N replacing O near the interface of an amorphous HfO2 layer on amorphous InGa3Zn2O8, 0.1 Å into the amorphous InGa3Zn2O8 from interface 1, at a site bonded to 2 Hf + 1 In; DFT-r2SCAN (remark: one site in one model; shallow levels aren't counted; includes a wider rearrangement of the stack; a more oxidized form may be more stable); most stable defect charge state with the Fermi energy at the amorphous InGa3Zn2O8 valence-band edge: 5 e; equilibrium defect charge in the n-type limit, EF = EC of amorphous InGa3Zn2O8: 3 e
O vacancy with 2 neighboring O replaced by 2 N, near the a-Al2O3/a-InGa3Zn2O8 interface, 0.3 Å into the amorphous InGa3Zn2O8 from interface 1; DFT-HSE06 (remark: one site in one model; shallow levels aren't counted; involves a charge at which two N have bonded as N2 or its anion; the defect moves or rebonds away from this site; includes a wider rearrangement of the stack); most stable defect charge state with the Fermi energy at the amorphous InGa3Zn2O8 valence-band edge: 6 e